DFT (r2SCAN) gives cubic TbPtSb (F-43m) a maximum thickness-shear electromechanical coupling coefficient k² of 1.2 %, a maximum effective transverse piezoelectric coefficient e_31,f of 0.38 C/m2 and a max. energy harvesting FoM of 0.85 GPa.